Computed values

DFT-r2SCAN predicts that a freestanding 1.17-nm-thick (10-10)-oriented thin film of Ru [P63/mmc] (10 atomic layers, both faces Ru-terminated and cut 0.78 Å above the next layer, with 8.7 F atoms/nm² adsorbed in an ordered layer on the top face, 300 K, current along [1-210]) (remark: not checked against measurements; magnetic here, unlike the bulk, perhaps spuriously; functionals differ widely on its moments) has a width-normalised ballistic conductance for a chemical potential shift of -0.2 eV of 19.2 G₀/nm, a width-normalised ballistic conductance for a chemical potential shift of -0.1 eV of 18.6 G₀/nm, a width-normalised ballistic conductance for a chemical potential shift of +0.1 eV of 19.7 G₀/nm and a width-normalised ballistic conductance for a chemical potential shift of +0.2 eV of 20.0 G₀/nm.

RPBE on rescaled r2SCAN geometries gives a freestanding 3.11-nm-thick (111)-oriented thin film of Ir [Fm-3m] (14 atomic layers, with 7.8 F atoms/nm² adsorbed in an ordered layer on the top face, 300 K, current along [1-21]) (remark: not checked against measurements) a width-normalised ballistic conductance for a chemical potential shift of -0.2 eV of 60.2 G₀/nm, a width-normalised ballistic conductance for a chemical potential shift of -0.1 eV of 60.1 G₀/nm, a width-normalised ballistic conductance for a chemical potential shift of +0.1 eV of 60.1 G₀/nm and a width-normalised ballistic conductance for a chemical potential shift of +0.2 eV of 60.2 G₀/nm.

DFT-r2SCAN predicts that a freestanding 4.02-nm-thick (0001)-oriented thin film of Re [P63/mmc] (18 atomic layers, 300 K, current along [11-20]) (remark: not checked against measurements; a lower magnetic state may have been missed) has a width-normalised ballistic conductance for a chemical potential shift of -0.2 eV of 63.5 G₀/nm, a width-normalised ballistic conductance for a chemical potential shift of -0.1 eV of 56.3 G₀/nm, a width-normalised ballistic conductance for a chemical potential shift of +0.1 eV of 49.0 G₀/nm and a width-normalised ballistic conductance for a chemical potential shift of +0.2 eV of 49.5 G₀/nm.

DFT-r2SCAN gives a freestanding 0.45-nm-thick (100)-oriented thin film of hafnium nitride (HfN) [Fm-3m] (2 atomic layers, 300 K, current along [001]) (remark: not checked against measurements) a width-normalised ballistic conductance for a chemical potential shift of -0.2 eV of 6.63 G₀/nm, a width-normalised ballistic conductance for a chemical potential shift of -0.1 eV of 7.14 G₀/nm, a width-normalised ballistic conductance for a chemical potential shift of +0.1 eV of 6.89 G₀/nm and a width-normalised ballistic conductance for a chemical potential shift of +0.2 eV of 6.82 G₀/nm.

PBEsol on rescaled r2SCAN geometries gives a freestanding 1.09-nm-thick (112)-oriented thin film of niobium phosphide (NbP) [I41md] (10 atomic layers, unlike faces with the top one Nb-terminated, with 3.4 Cl atoms/nm² adsorbed in an ordered layer on the top face, 300 K, current along [11-1]) (remark: not checked against measurements; functionals differ widely on its moments) a width-normalised ballistic conductance for a chemical potential shift of -0.2 eV of 1.97 G₀/nm, a width-normalised ballistic conductance for a chemical potential shift of -0.1 eV of 2.27 G₀/nm, a width-normalised ballistic conductance for a chemical potential shift of +0.1 eV of 2.83 G₀/nm and a width-normalised ballistic conductance for a chemical potential shift of +0.2 eV of 2.77 G₀/nm.

PBEsol + non-self-consistent spin-orbit coupling on rescaled r2SCAN geometries gives a freestanding 1.38-nm-thick (010)-oriented thin film of palladium silicide (PdSi) [Pnma] (8 atomic layers, 300 K, current along [100]) (remark: not checked against measurements) a width-normalised Sharvin conductance G_Sh/W of 8.84 G₀/nm, an area-normalized ballistic conductance of 0.499 ×10¹⁵ S/m², a Sharvin conductance per unit area relative to the bulk value of 0.831 and a σ/σ_bulk (same constant τ) of 0.515.

PBEsol on rescaled r2SCAN geometries gives a freestanding 0.8-nm-thick (010)-oriented thin film of ruthenium silicide (Ru2Si) [Pnma] (4 atomic layers, 300 K, current along [100]) (remark: not checked against measurements) a width-normalised ballistic conductance for a chemical potential shift of -0.2 eV of 3.21 G₀/nm, a width-normalised ballistic conductance for a chemical potential shift of -0.1 eV of 3.66 G₀/nm, a width-normalised ballistic conductance for a chemical potential shift of +0.1 eV of 4.52 G₀/nm and a width-normalised ballistic conductance for a chemical potential shift of +0.2 eV of 4.83 G₀/nm.

RPBE on rescaled PBEsol geometries predicts that a freestanding 0.79-nm-thick (0001)-oriented thin film of Co [P63/mmc] (4 atomic layers, with 9.6 N atoms/nm² adsorbed in an ordered layer on the top face, 300 K, current along [11-20]) (remark: not checked against measurements; a lower magnetic state may have been missed) has a width-normalised ballistic conductance for a chemical potential shift of -0.2 eV of 9.91 G₀/nm, a width-normalised ballistic conductance for a chemical potential shift of -0.1 eV of 9.91 G₀/nm, a width-normalised ballistic conductance for a chemical potential shift of +0.1 eV of 10.0 G₀/nm and a width-normalised ballistic conductance for a chemical potential shift of +0.2 eV of 9.31 G₀/nm.

PBEsol on rescaled r2SCAN geometries gives a freestanding 0.82-nm-thick (11-20)-oriented thin film of Cu2Al3 intermetallic [P-3m1] (4 atomic layers, 300 K, current along [0001]) (remark: not checked against measurements) a width-normalised Sharvin conductance G_Sh/W of 5.63 G₀/nm, an area-normalized ballistic conductance of 0.532 ×10¹⁵ S/m², a Sharvin conductance per unit area relative to the bulk value of 0.930 and a σ/σ_bulk (same constant τ) of 0.786.

DFT-r2SCAN predicts that a freestanding 3.01-nm-thick (0001)-oriented thin film of Ti [P63/mmc] (13 atomic layers, 300 K, current along [1-100]) (remark: not checked against measurements; magnetic here, unlike the bulk, perhaps spuriously; functionals differ widely on its moments) has a width-normalised Sharvin conductance G_Sh/W of 22.0 G₀/nm, an area-normalized ballistic conductance of 0.566 ×10¹⁵ S/m², a Sharvin conductance per unit area relative to the bulk value of 0.952, a σ/σ_bulk (same constant τ) of 0.874 and a majority-spin fraction of the ballistic conductance of 54 %.

RPBE on rescaled r2SCAN geometries gives a freestanding 0.42-nm-thick (10-10)-oriented thin film of Ni2Al3 intermetallic [P-3m1] (4 atomic layers, both faces Al-terminated, 300 K, current along [1-210]) (remark: not checked against measurements; very sensitive to the Fermi level) a width-normalised ballistic conductance for a chemical potential shift of -0.2 eV of 1.99 G₀/nm, a width-normalised ballistic conductance for a chemical potential shift of -0.1 eV of 1.03 G₀/nm, a width-normalised ballistic conductance for a chemical potential shift of +0.1 eV of 4.59 G₀/nm and a width-normalised ballistic conductance for a chemical potential shift of +0.2 eV of 4.83 G₀/nm.

PBEsol on rescaled r2SCAN geometries predicts that a freestanding 1.19-nm-thick (101)-oriented thin film of molybdenum silicide (MoSi2) [I4/mmm] (12 atomic layers, both faces Si-terminated and cut 0.99 Å above the next Mo layer, with 7.4 Cl atoms/nm² adsorbed in an ordered layer on the top face, 300 K, current along [010]) (remark: not checked against measurements; the adsorbed atoms are so close that they probably repel and overlap) has a width-normalised Sharvin conductance G_Sh/W of 4.45 G₀/nm, an area-normalized ballistic conductance of 0.292 ×10¹⁵ S/m², a Sharvin conductance per unit area relative to the bulk value of 2.48, a σ/σ_bulk (same constant τ) of 1.76 and a fraction of the adsorbate-free film's ballistic conductance along the same lattice direction of 0.588.